Calculated properties

crystal, symmetry, case, functional, result
TmErCo12P7, P-6, -, DFT (PBE), lattice parameter along the a axis 8.984 Å; cell length c 3.567 Å
WTiSi₂ (tungsten titanium silicide), Pmc2₁, +2% uniaxial strain along [001], DFT (PBEsol), lattice parameter along the a axis 3.877 Å; lattice parameter b 4.807 Å; cell length c 6.112 Å; crystal density 8.393 g cm⁻³; nearest-neighbor distance averaged over all atoms 2.473 Å; shortest W–neighbor distance in the first coordination shell 2.502 Å
PbHgS₂ (lead mercury sulfide), I4/mcm, -, r2SCAN meta-GGA, lattice parameter along the a axis 7.265 Å; cell length c 6.987 Å; crystal density 8.499 g cm⁻³; nearest-neighbor distance averaged over all atoms 2.749 Å
Hf2CoNi3Si4, C222, -, DFT (PBE), lattice parameter along the a axis 5.292 Å; lattice parameter b 9.702 Å; cell length c 5.290 Å; crystal density 8.611 g cm⁻³; nearest-neighbor distance averaged over all atoms 2.381 Å